Calculated properties

pristine Ru(0001), reaction [C4H10O3P]H* + HfCl4 → [C4H10O3P]HfCl3* + HCl at a full inhibitor layer of butylphosphonic acid (bound by BuPO3H2 → PC4H10O3* + ½ H2; 5.7 per nm²), less one molecule per cell,, lateral cell area 1.57 nm², under 10 Pa of gas | transition-state theory on rev-vdW-DF2//r2SCAN+rVV10 (remark: not checked against measurements; the reference layer relaxed to a lower form; with estimated vibrations) | Arrhenius desorption energy E_des of the gaseous product, T = 250 °C: 0.29 eV | base-10 logarithm of the product desorption rate constant in s⁻¹ at 250 °C: 12.8